Within PBEsol + harmonic transition-state theory on rescaled r2SCAN geometries and vibrations, migration of the Cl interstitial in niobium trialuminide (#139) (in the fastest direction, within the (001) plane, under 1 bar each of HCl and H2, as if the solution stayed dilute and no compound formed) (remark: not checked against measurements) is found to have a log10 P (permeability in atoms/m/s, T = 100 °C) of -68.6, a log10 P (permeability in atoms/m/s, T = 400 °C) of -30.3 and a log10 P (permeability in atoms/m/s, T = 800 °C) of -12.4. Migration of the He interstitial in tantalum (#229) (under 1 bar of He, as if the solution stayed dilute and no compound formed) was studied in r2SCAN + harmonic transition-state theory (remark: not checked against measurements; rough, as the barrier is comparable to kT), where its log10 P (permeability in atoms/m/s, T = 100 °C) equals -31.5, its log10 P (permeability in atoms/m/s, T = 400 °C) equals -10.2 and its log10 P (permeability in atoms/m/s, T = 800 °C) equals -0.3.